Calculated properties

Crystal, Space group, Theory, Remark, Energy of mixing from PbS and PbSe in the P63/mmc structure [meV/atom]
Pb6SeS5, P-62m, PBEsol, doubtful: the cell and its end members may not have kept one structure, 3.267